{"compound": "AlN:C (P63mc, [C] = 1.3×10²¹ cm⁻³, 2.78% of Al sites)", "system": "neutral dopant superlattice, lattice fixed at the undoped r2SCAN value, C_s site, without SOC", "method": "LAK on r²SCAN geometries", "remark": "not checked against measurements", "theoretical first moment of the majority-spin C p-derived in-gap band, measured from the VBM [eV]": 2.75, "theoretical E_min − E_VBM of the majority-spin C p in-gap band [eV]": 2.67, "theoretical upper edge of the majority-spin C p in-gap level relative to the VBM [eV]": 2.79, "electron filling of the majority-spin carbon p level in the bandgap [%]": 100, "C projection of the majority-spin C p-like in-gap band [%]": 50}